First-principles data

Compound	Space group	System	Method	Result
Sc8Te3S5Se2	P1	-	r2SCAN	density of states within about 0.4 eV of the Fermi energy 0.466 states/eV per atom; energy of mixing ΔE_mix (reference states: Sc4Te4Se and Sc4S4Se, both in space group C2/m) 36.80 meV per atom
Pd4Ni	I4/m	-	optPBE-vdW	density of states within about 0.4 eV of the Fermi energy 1.567 states/eV per atom; DOS spin polarization near EF -38.98 %; largest on-site spin moment 0.935 μ_B
MgZn5Sc3As6	R3	-	r2SCAN	density of states within about 0.4 eV of the Fermi energy 0.435 states/eV per atom; energy of mixing ΔE_mix (reference states: Mg2ScAs2 and Zn2ScAs2, both in space group P-3m1) 0.320 meV per atom
IrPd7	Fm-3m	neutral Ir-on-Pd antisite (next to 12 Pd), 32-atom cell	r2SCAN	density of states within about 0.4 eV of the Fermi energy 1.503 states/eV per atom
Au2Cu2Sn3Bi	P3m1	neutral Sn-on-Au antisite (next to 3 Bi, 2 Cu and 3 Sn), 32-atom cell	HISS	density of states within about 0.4 eV of the Fermi energy 0.344 states/eV per atom
Zr2TiSe6	P-31m	-	rev-vdW-DF2	density of states within about 0.4 eV of the Fermi energy 0.268 states/eV per atom
ZrNbNiP	P21/m	neutral antisite Ni on the Zr sublattice, 32 atoms per supercell	PBEsol	density of states within about 0.4 eV of the Fermi energy 0.730 states/eV per atom
CaPtSn	P31m	Zn-on-Sn substitution, 1/9 substitution	HSE06	density of states within about 0.4 eV of the Fermi energy 0.354 states/eV per atom